Formula	Space group	Case	Functional	Remark	Result
N5Nb4	I4/m, #87	under biaxial strain of -0.8% in the (001) plane	PBEsol	without LO-TO splitting	maximum zone-center phonon frequency (no LO-TO splitting) 689 cm^-1
Al2SSe2	C2/m, #12	-	rev-vdW-DF2	-	formation energy per atom -0.94 eV/atom
ordered In0.5GaAl0.5NAs	Pm, #6	-	HSE06	-	density of states N(E) averaged over approximately EF ± 0.2 eV 0.086 states/eV per atom
NaBO2	Cmc21	-	HSE06	-	longest Na bond length in the first coordination shell 2.393 angstrom
Cl6FrRu	R-3, #148	-	HSE06	not the ground state	formation energy per atom -0.96 eV/atom
CdSe2Sn2Te	P3m1, #156	under biaxial strain of +1.5% in the (0001) plane	r2SCAN	-	strain component in the direction normal to (0001) -1.862 %
Sn5SSe2Te2	R3m	-	PET-OMAD-S (machine-learned potential)	-	bulk modulus K 48 GPa
Cl2FHSr2	P-4m2, #115	-	optPBE-vdW	-	atomic volume 20.2 Å^3/atom
ordered Ga0.5Al0.5BN2	Amm2, #38	under biaxial strain of +0.8% in the (001) plane	r2SCAN	-	frequency of the lowest Γ-point optical mode (negative values denote imaginary frequencies) 203.2 cm^-1; direction-averaged lattice contribution to the thermal conductivity at 300 K 49.33 W m⁻¹ K⁻¹; average lattice thermal conductivity of the isotopically pure crystal at 300 K 51.55 W m⁻¹ K⁻¹
Ruddlesden-Popper Ba2ZrO4	I4/mmm	at 6 GPa	PBEsol	-	low-frequency dielectric constant 35.1
C2NbTi	R-3m, #166	-	PET-OMat-S (machine-learned potential)	-	formation energy per atom -0.73 eV/atom
AuBa2O4Sc	P4/mmm, #123	at the lattice parameters of Ba2ScAgO4	PBEsol	-	low-frequency dielectric constant 21.5
Na2HgO2	I4/mmm	-1% uniaxial strain along [100]	B3LYP	-	calculated lowest direct bandgap 3.413 eV
Mg3ZnO4	Imm2	-	PBEsol	doubtful: two programs disagree under PBEsol	direction-averaged lattice contribution to the thermal conductivity at 300 K 23.82 W m⁻¹ K⁻¹; average lattice thermal conductivity of the isotopically pure crystal at 300 K 24.59 W m⁻¹ K⁻¹
Ti2VC3	Immm	-	rMS-RPBEl	-	density of states N(E) averaged over approximately EF ± 0.2 eV 0.325 states/eV per atom
Hf2PSe2	R-3m, #166	-	r2SCAN+D3(BJ)	-	density of states N(E) averaged over approximately EF ± 0.2 eV 0.279 states/eV per atom
K4P2PdS8	P-1, #2	-	GW (G₀W₀@r2SCAN)	-	calculated energy gap 3.68 eV
TaCu	P-6m2	on the lattice of TaAl	HSE12s+SOC	-	density of states N(E) averaged over approximately EF ± 0.2 eV 0.540 states/eV per atom; average band velocity magnitude at EF 4.863 10⁵ m/s
Cl6SnZr	R-3, #148	-	PBEsol	-	elastic stiffness coefficient c33 32.44 GPa; elastic stiffness coefficient c44 16.23 GPa; Poisson's ratio (Voigt–Reuss–Hill average) 0.247; longitudinal wave speed cL in a polycrystal 3.094 km s⁻¹; polycrystalline transverse sound velocity 1.794 km s⁻¹; Debye temperature from elastic wave velocities 197.8 K
8H-SiC	P63mc	-3% uniaxial strain along [1-100]	r2SCAN	-	elastic strain energy 14.78 meV per atom; uniaxial tensile stress (negative in compression) -15.33 GPa
W2Cu3Zn	P4/mmm	on the lattice of W2Ir3Zn	r2SCAN	-	density of states N(E) averaged over approximately EF ± 0.2 eV 0.406 states/eV per atom; direction-averaged ωp 5.571 eV; in-plane Drude plasma frequency 6.367 eV; unscreened plasma frequency along c 3.469 eV; ρ0λ averaged over transport directions 10.82 10⁻¹⁶ Ω m²; bulk resistivity × MFP, basal plane 8.450 10⁻¹⁶ Ω m²
RbTlS2	P-6m2	-	PET-OMat-S (machine-learned potential)	-	frequency of the lowest Γ-point optical mode (negative values denote imaginary frequencies) 57.13 cm^-1
Al2CoLaMg	P4/mmm, #123	-	PBEsol+SOC	-	calculated energy gap 0.00 eV
AlC3Ga2W6	Cm, #8	-	r2SCAN	-	formation energy per atom 0.06 eV/atom